Simulation summary

With r2SCAN+rVV10, we obtain for a gain peak (mostly the N-C stretch of CH3 bonded to N) in the infrared difference spectrum (after less before, reacting groups only, field normal to the surface, 20 cm-1 line width) of the step Hf(NEtMe)4 → Hf(NEtMe)3* + NEtMe* on bare β-Si3N4(0001) (1.5 nm² cell) (remark: such values missed their lab check in r2SCAN+rVV10; the product may have lower forms) a harmonic wavenumber of 1036 cm⁻¹.
With RPBE at r2SCAN's lattice, we obtain for the (H_{i} + Ge_{Al}) complex in α-alumina (R-3c) (charge -1, C3 symmetry, local vibrational mode: the highest of 2, mainly a stretch of Ge-H) (remark: rough, as the stretch pulls hard on its neighbours) a harmonic wavenumber of 2433 cm⁻¹.
Calculations on the band of the Si-H stretch of SiH bonded to two Ge and Si (one mode per cell) at the reacting site after the step Si-H* + Hf(NMe2)4 → Si-Hf(NMe2)3* + HNMe2 on hydrogen-terminated Si0.5Ge0.5(100) (2×1 reconstruction, one hydrogen atom at each end of every dimer) (cell covering 1.2 square nanometres) with DFT-PBEsol (remark: one random arrangement of the alloy; the product may have lower forms) yield a harmonic wavenumber of 2072 cm⁻¹.
With PBEsol at r2SCAN's lattice, we obtain for the (H_{i} + Al_{Zr}) complex in HZO (Pc) (polar orthorhombic phase, Hf and Zr in alternate (001) planes, charge 0, C1 symmetry, local vibrational mode: the 2nd highest of 2 found about its light atoms, a bend or wag of H across its bond to O) (remark: further local modes may be missing) a harmonic wavenumber of 1095 cm⁻¹.
With r2SCAN+rVV10, we obtain for the band of the As-H stretch of AsH2 bonded to Ge (the higher in wavenumber of 2 such; one mode per cell) at the reacting site after the step AsH3(g) → AsH2* + H* (at neighbouring atoms of two dimers in one row (bare Ge and bare Ge)) on bare Si(001)-2×1 (cell covering 2.4 square nanometres) (remark: the product may have lower forms) a harmonic wavenumber of 2155 cm⁻¹, a band position with Morse anharmonic correction of 2076 cm⁻¹ and an ω_harm (D in place of H) of 1534 cm⁻¹.
Calculations on the (H_{i} + Ga_{Ge}) complex in argutite (germanium dioxide) (charge 0, C1 symmetry, local vibrational mode: the highest of 3, mainly a stretch of O-H) with DFT (r2SCAN) yield a harmonic wavenumber of 3383 cm⁻¹, a harmonic LVM frequency ω after D-for-H substitution at the defect of 2463 cm⁻¹ and a harmonic vibrational frequency with ¹⁸O substituted for ¹⁶O at an O site 0.98 Å from the defect H atom of 3373 cm⁻¹.
With DFT-PBEsol, we obtain for the band of the skeletal bend at C bonded to Mo and O (mixed with the skeletal bend at Mo bonded to five C and O; skeletal bend at O bonded to C and Hf; the 3rd highest in wavenumber of 3 such; 4 modes per cell) at the reacting site after the step Mo(CO)6 → Mo(CO)5* + CO on hydroxylated monoclinic HfO2(-111), with 2.3 terminal OH and 2.3 bridging OH per nm² (1.3 nm² cell) (remark: such values missed their lab check in r2SCAN+rVV10; the product may have lower forms) a harmonic vibrational frequency (intensity-weighted average) of 383 cm⁻¹.
Calculations on the (O_{i} + Ga_{Si}) complex in 4H-silicon carbide (4H polytype, charge +1, Cs symmetry, local vibrational mode: the 2nd highest of 3, mostly of atoms other than the defect's O) with PBEsol at r2SCAN's lattice (remark: may lie within the host's longitudinal optical band) yield a harmonic wavenumber of 966 cm⁻¹.